DFT results

Within HSE06+D3(BJ), WSeCl<sub>4</sub> (P-1, No. 2) (on the lattice of WSCl4) is found to have a calculated minimum direct energy gap of 2.253 eV.